Li3Y2TiS6 (space group C2/m) / r2SCAN meta-GGA / VB1–VB2 splitting in the spin channel of the VBM 1.31 eV
La₂Mg₄NiCu (space group Amm2) / r2SCAN meta-GGA / colour parameter L* 84 / a* -1 / b* (CIELAB color) 4 / chroma (C*_ab) 4
Au₆In (space group P4/mmm) / r2SCAN meta-GGA / interband part of Im ε(ω) at a photon energy of 0.5 eV 113 / interband part of Im ε(ω) at a photon energy of 0.75 eV 71 / interband part of Im ε(ω) at a photon energy of 1 eV 45 / interband part of Im ε(ω) at a photon energy of 1.25 eV 30 / interband part of Im ε(ω) at a photon energy of 1.5 eV 18 / interband part of Im ε(ω) at a photon energy of 2 eV 5.9
Zr₃CoAl₃Ge₂ (space group P6̄2m) / r2SCAN meta-GGA / bulk modulus B_0 130 GPa
Sc₃Fe (space group Immm) / r2SCAN meta-GGA / magnetic moment per atom 0.00 μ_B/atom
CaLaPdSi₃ (space group Fmmm) / r2SCAN meta-GGA (remark: metallic, and in good metals electrons carry most of the heat) / B/G ratio 1.60 / longitudinal speed of sound 5.79 km/s / S-wave velocity V_S 3.38 km/s / average sound speed v_avg 3.75 km/s / Debye characteristic temperature 402 K / κ_L,min 0.90 W/m·K
TiNb14Cr (space group Cmmm) / r2SCAN meta-GGA / mean atomic volume 17.7 Å^3/atom
C4H4FN3O (space group P21/c) / r2SCAN+rVV10 / electron band mass 3.80 m₀